DFT results

Ru(PF3)5/NH3 process for Ru, Ru(PF3)5(g) + 10 NH3(g) → Ru(s) + 5 N2(g) + 5 PH3(g) + 15 HF(g) / r²SCAN+rVV10//rev-vdW-DF2 (remark: this method missed its lab check, putting depositions too far uphill) / electronic reaction energy: 20.45 eV / reaction free energy with each gas at 1 bar (200 °C): 8.49 eV / reaction free energy with each gas at 1 bar (300 °C): 6.44 eV / reaction free energy with each gas at 1 bar (400 °C): 4.38 eV
the aqueous cleavage of the Si-N bond of Si(SiH3)2(NH2)-NHSiH3 (a cluster model of silicon-rich nitride) by acid hydrolysis with H3O⁺, 3 further explicit waters, etchant at 1 mol/L, associative path / LC-ωPBE-D3(BJ)/SMD//B3LYP-D4 (remark: this method missed its lab check) / Gibbs energy of the reactant complex relative to the separated reactants (25 °C): -8.8 kJ/mol / Gibbs energy of the first transition state relative to the separated reactants (Si-O forms and H transfer, 25 °C): 9.3 kJ/mol / Gibbs energy of the first intermediate relative to the separated reactants (adduct, 25 °C): 9.3 kJ/mol / Gibbs energy of the second transition state relative to the separated reactants (2 H transfers, 25 °C): 19.3 kJ/mol / Gibbs energy of the second intermediate relative to the separated reactants (adduct, 25 °C): -29.8 kJ/mol / Gibbs energy of the product complex relative to the separated reactants (25 °C): -19.9 kJ/mol
Lu3BC3 (Cmcm), r2SCAN structure, axes a < b < c / r²SCAN + spin-orbit coupling + Boltzmann transport with a constant mean free path (remark: the same calculation in r2SCAN missed its lab check) / ordinary weak-field Hall coefficient at 295 K (negative if electron-like) (field along a): -23.1 ×10⁻¹⁰ m³/C / ordinary weak-field Hall coefficient at 295 K (negative if electron-like) (field along b): -19.7 ×10⁻¹⁰ m³/C / ordinary weak-field Hall coefficient at 295 K (negative if electron-like) (field along c): 29.9 ×10⁻¹⁰ m³/C / ordinary weak-field Hall coefficient at 295 K (negative if electron-like) (averaged over directions): -4.30 ×10⁻¹⁰ m³/C
amorphous InGaZnO4 (a-InGaZnO4), Ga atom (neighbours O at 1.88, 1.90 and 1.90 Å; H at 1.53 Å; nearest metal Ga at 3.20 Å; 1.53 Å from the defect) at an O vacancy holding one H (charge -1; as H on metal; the missing O was bonded to 1 In, 1 Ga and 1 Zn; nearest metals In at 1.9 Å, Ga at 2.1 Å, Zn at 2.1 Å, Ga at 2.8 Å and Ga at 3.2 Å) / HSE06 ΔSCF on r²SCAN geometries (remark: not checked against measurements; a learned potential made the glass; it may ionize in a larger cell; metals trap two of the electrons, and in HSE06 such forms are almost never as stable as charge +1; without the cell's charged background, about 0.2 eV higher per unit of positive charge) / core-level Ga 2p binding-energy shift (relative to its element's mean in the defect-free film): -0.06 eV
initially clean Si(100)-p(2×2) with buckled dimers after adsorption of 8.5 Br atoms per nm², reaction HBr(g) → Br(surface) + 1/2 H2(g), periodic surface cell, 1.18 nm² in area / RPBE//r²SCAN+rVV10 (remark: r2SCAN+rVV10 missed its lab check on metals; a rebuilt layer, which a real surface needn't reach) / mean reaction energy (from zero up to this coverage): -0.99 eV
amorphous In-Ga-Zn-O (In:Ga:Zn = 4:1:1), In atom (bonded to 6 O; 3.99 Å from the defect) at an O vacancy holding one H (charge +1; as H on metal; the missing O was bonded to 2 In and 1 Ga; nearest metals In at 2.0 Å, In at 2.2 Å, Ga at 2.9 Å, In at 3.3 Å and In at 3.9 Å) / HSE06 on r²SCAN geometries (remark: such values missed their lab check, which had only other elements; a learned potential made the glass; includes a lasting rearrangement of the glass) / quadrupole coupling C_Q of ¹¹⁵In: 127 MHz
bixbyite In2O3, N_O–N_O center, charge +1, spin 1/2, about C2 symmetry, nucleus: O with 4 In at 2.11 to 2.24 Å, 2.92 Å from the atom with the most spin, mean of 2 alike / r²SCAN on HSE06 geometries (remark: rough, as it's sensitive to the k-mesh; in a test radical the isotropic part was over 25% off the all-electron value) / isotropic ¹⁷O hyperfine coupling a: 1.74 MHz / axial ¹⁷O hyperfine coupling b (A∥ = a + 2b): -1.29 MHz
Pd2Al3 (No. 164), Al on Pd's site paired with one Pd vacancy / GGA-PBEsol (remark: the same calculation in r2SCAN missed its lab check on diffusion in compounds) / effective formation energy (stoichiometric crystal at 300 °C): 1.28 eV
Ti(C5Me5)(OMe)3 adsorbed on α-cristobalite SiO2(101) with 4.9 single silanols per nm², adsorbed without dissociation, 0.61/nm² / r²SCAN+rVV10 / shortest hydrogen bond (O-H···O, from the surface's H to the acceptor): 1.71 Å / largest change in Ti-O bond length on adsorption: 0.096 Å / largest change in Ti-C bond length on adsorption: -0.079 Å / largest change in C-O bond length on adsorption: 0.033 Å
amorphous In-Ga-Zn-O (In:Ga:Zn = 2:1:1), Zn atom (bonded to 4 O; 3.80 Å from the defect) at interstitial H (charge -1; as H on metal; nearest metals Zn at 1.7 Å, In at 2.0 Å, Ga at 2.7 Å, In at 3.2 Å and In at 3.3 Å) / HSE06 on r²SCAN geometries (remark: such values missed their lab check; a learned potential made the glass; usually not the lowest form at this charge) / quadrupole coupling C_Q of ⁶⁷Zn: 17.5 MHz
amorphous WO3 with 4.1 × 10¹⁴ OH/cm² (model of W native oxide), reaction O-[C3H9Si]* + MoCl5 → O-MoCl4* + [C3H9Si]Cl at a full inhibitor layer of (dimethylamino)trimethylsilane (bound by SiMe3(NMe2) + H* → SiC3H9* + C2H7N; 2.7 per nm²), less one molecule per cell,, 1.46 nm² of surface per supercell / HSE06-D3(BJ)//r²SCAN+rVV10 (remark: not checked against measurements; one patch of a glass that a learned potential made; other bonds change too) / reaction energy (from the separated reactants to the separated products): 0.94 eV
amorphous HfO2 surface with an OH density of 6.7 nm⁻², (cyclopentadienyl)tris(dimethylamido)hafnium adsorbed on a full inhibitor layer of iodoethane (bound by EtI → C2H5* + I*; 1.7 per nm²), 1.19 nm² of surface per supercell / transition-state theory on r²SCAN+rVV10 (remark: not checked against measurements; one patch of a glass that a learned potential made; with estimated vibrations) / Arrhenius activation energy of molecular desorption (250 °C): 0.93 eV / log10 of the prefactor of molecular desorption in s⁻¹ (250 °C): 19.1 / log10 of the rate constant of molecular desorption in s⁻¹ (150 °C): 8.0 / log10 of the rate constant of molecular desorption in s⁻¹ (250 °C): 10.1 / log10 of the rate constant of molecular desorption in s⁻¹ (350 °C): 11.5
[CrOF5]− in water, octahedral, S = 0 / B3LYP-D4/C-PCM with no outer waters / zero-point energy: 36.7 kJ/mol / coordination number of Cr: 6
2×2 adatom structure of clean Ge(111), reaction AsH3(g) → AsH2* + H* (dissociative adsorption; AsH2 goes to the Ge adatom and H to the Ge rest atom) at an adatom and the nearest rest atom (bare Ge and bare Ge), slab model with a 1.66 nm² lateral cell / rev-vdW-DF2//r²SCAN+rVV10 (remark: not checked against measurements) / adsorption energy before reaction (negative if bound): -0.26 eV / reaction energy (from the separated reactants to the product): -0.80 eV
amorphous Ga2O3, Ga atom (neighbours O at 1.76, 1.85 and 1.90 Å; H at 1.56 Å; nearest metal Ga at 3.09 Å; 1.56 Å from the defect) at an O vacancy holding one H (charge +1; as H on metal; the missing O was bonded to 4 Ga; nearest metals Ga at 1.8 Å, Ga at 2.1 Å, Ga at 2.2 Å, Ga at 2.3 Å and Ga at 3.4 Å) / r2SCAN meta-GGA (remark: such values missed their lab check; a learned potential made the glass) / quadrupole coupling C_Q of ⁷¹Ga: -27.2 MHz / field-gradient asymmetry η: 0.35
bare TiN(100) versus amorphous Si3N4 with 4.3 NH2 and 4.3 NH per nm², initial uptake of tricarbonyl(2,3-dimethylbutadiene)ruthenium after the inhibitor bis(dimethylamino)dimethylsilane (100 Pa; a layer with a one-molecule gap in each cell wherever it stays), precursor at 10 Pa / transition-state theory on r²SCAN+rVV10 (no better than guessing on published processes) (remark: this method missed its lab check on sticking probabilities; first steps on ideal surfaces, not a film's selectivity; one patch of a glass that a learned potential made; the limits are for a further step that takes 1 s or no time; the slab has a lower form; this approach missed its lab check on selectivity; uptake on TiN(100) is rough) / lower limit of log10 of the uptake rate on TiN(100) over that on Si3N4 (150 °C): -7.6 / lower limit of log10 of the uptake rate on TiN(100) over that on Si3N4 (250 °C): -6.7 / upper limit of log10 of the uptake rate on TiN(100) over that on Si3N4 (150 °C): 17.0 / upper limit of log10 of the uptake rate on TiN(100) over that on Si3N4 (250 °C): 14.6
neutral Cs atom interacting with a neutral Ir atom in vacuum, lowest electronic state found, relative to the separated-atom limit / scalar-relativistic Hartree-Fock (remark: not checked against measurements) / interaction energy (0.4 Å apart): 8902.1 eV / interaction energy (0.45 Å apart): 6204.4 eV / interaction energy (0.5 Å apart): 4483.3 eV / interaction energy (0.6 Å apart): 2504.8 eV / interaction energy (0.7 Å apart): 1453.4 eV / interaction energy (0.8 Å apart): 872.6 eV
the gas-phase reaction [ZnCl2]2 → 2 ZnCl2 / a collision-limit estimate on PBE0-D3(BJ) (remark: not checked against measurements) / log10 of an upper bound on the high-pressure rate constant in s⁻¹ (200 °C): 6.9 / log10 of an upper bound on the high-pressure rate constant in s⁻¹ (300 °C): 8.5 / log10 of an upper bound on the high-pressure rate constant in s⁻¹ (400 °C): 9.7
(0001) LaF3 surface, reaction La(hfac)2* + F* + Hhfac(g) → La(hfac)3* + HF(g) at a top La atom (originally bonded to 9 F), periodic surface cell, 1.33 nm² in area / rev-vdW-DF2//r²SCAN+rVV10 (remark: not checked against measurements; a state may be metastable; crowded by its periodic images) / reaction energy of the ligand's uptake: 0.69 eV
gaseous [AlCl2(SH)]2 / PBE0-D3(BJ) / dipole moment: 1.71 D / HOMO energy: -9.14 eV / calculated HOMO-LUMO gap: 7.88 eV / zero-point energy: 74.7 kJ/mol / standard entropy at 298 K: 472 J/(mol K) / harmonic wavenumber of the strongest infrared band: 469 cm-1
*CH3O → *HCHO + *H on NiSi2(111) (Si-terminated) / r²SCAN+rVV10//rev-vdW-DF2 (remark: the same calculation in rev-vdW-DF2 missed its lab check; the barrier may be too low, as DFT didn't follow the whole path) / activation barrier from the adsorbed reactant: 1.90 eV
gaseous SiH3Et, name: ethylsilane / binary-encounter-Bethe (BEB) theory on Hartree-Fock orbitals with an ωB97M-V threshold (remark: not checked against measurements) / total electron-impact ionization cross section at 100 eV: 9.39 Å² / total electron-impact ionization cross section at 200 eV: 7.22 Å² / total electron-impact ionization cross section at 500 eV: 4.12 Å² / total electron-impact ionization cross section at 1000 eV: 2.47 Å²
ionization of [Co(C3H2O4)(H2O)4] in water to its conjugate base [Co(C3H2O4)(OH)(H2O)3]⁻ and H⁺, ligand, in any protonation state: malonate / ωB97M-V/C-PCM//B3LYP-D4 with no outer waters and a literature proton hydration energy (remark: the same calculation in ωB97M-V/SMD missed its lab check) / pKa at 25 °C: 10.5
Re_Zr defect in a free-standing 1T-ZrS2 monolayer / r²SCAN+rVV10 (remark: not checked against measurements) / formation energy when neutral (from hcp Re and hcp Zr): 4.96 eV
Mo3Si (No. 223) / r²SCAN+rVV10 on rescaled r²SCAN geometries / energy of formation: -0.34 eV per atom [measured: formation enthalpy -116.4 kJ/mol (cubic)]
gas-phase ligand exchange Ru(C2H5)Cp(CO)2 + SiH2Cl2 → RuHCp(CO)2 + SiHCl2CH2CH3 / ωB97M-V//ωB97X-D3(BJ) (remark: not checked against measurements) / reaction enthalpy at 298 K: -85.6 kJ/mol / Gibbs energy of reaction at 100 °C and 1 bar: -88.4 kJ/mol / Gibbs energy of reaction at 200 °C and 1 bar: -89.2 kJ/mol / Gibbs energy of reaction at 300 °C and 1 bar: -89.9 kJ/mol / Gibbs energy of reaction at 400 °C and 1 bar: -90.7 kJ/mol
CsCl-type RuAl(110) / about 10 Å of melt-quenched Ti2ON / CsCl-type RuAl(110) junction, ground state among 3 small samples only, first-named layer at the bottom, close-packed rows parallel across the stack / r2SCAN meta-GGA (remark: this method missed its lab check; a learned potential made the glass; the film is partly ordered) / rigid work of separation (at the weakest rigid cut): 3.83 J/m² / relaxed work of separation (at the weakest rigid cut): 1.75 J/m² / rigid work of separation (between the lower RuAl and the Ti2ON): 4.62 J/m² / rigid work of separation (between the Ti2ON and the upper RuAl): 4.97 J/m²
baddeleyite (ZrO2), Cr_Zr defect, total spin moment of 3 μB in the -1 charge state and 4 μB in the -2 charge state / DD-r²SCAN (remark: one vibration describes it poorly; such barriers missed their lab check, and real ones can be far lower) / classical capture barrier from the configuration-coordinate curves (electron capture at charge -1): 0.00 eV / Marcus capture barrier (electron capture at charge -1): 0.04 eV
clean (100) surface of TiN, reaction [C6H6N]* + WF6 → F* + [C6H6N]WF5 at a full inhibitor layer of aniline (bound by aniline → C6H6N* + ½ H2; 4.5 per nm²), 1.78 nm² of surface per supercell / r²SCAN+rVV10 (remark: not checked against measurements; in the adsorbed product the ligand only bridges to the surface; other bonds change too) / reaction energy (from the separated reactants to the adsorbed products): -1.18 eV
CuAl (C2/m), randomly placed Cu atoms on Al sites, 3.0 per 100 lattice sites, or 6% of the Al sites / GGA-PBEsol / density of states at the Fermi level: 0.22 states/(eV atom)
gas-phase ion-pair formation e⁻ + CrO2HEt → Cr(O)HEt⁺ (rearranged) + O⁻ + e⁻ / PBE0-D3(BJ)//ωB97X-D3(BJ) (remark: not checked against measurements; the double hybrid and the other functionals disagree) / thermochemical threshold energy at 0 K: 9.73 eV
RhCp adsorbed on Rh(111) / rev-vdW-DF2 / shortest bond from adsorbate Rh to surface Rh: 2.52 Å / Rh-C bond length within the adsorbate: 2.21 Å / C-C bond length within the adsorbate: 1.43 Å